{"compound": "monoclinic HfO2(-111) hydroxylated to 2.3 bridged and 2.3 terminal OH groups/nm²", "system": "surface Hf atom (bonded to 6 O, and to O of the adsorbate; 1.6 Å below the adsorbate-free surface's top heavy atom; one of 2 alike) beside intact adsorbed SO2, coverage 0.76 × 10¹⁴ cm⁻²", "method": "PBEsol ΔSCF on r²SCAN+rVV10 geometries", "remark": "its lab check passed, but had no case like this; less sure for a transition metal in a compound", "Hf 4f7/2 relative binding energy (substrate line set to zero) [eV]": 0.28}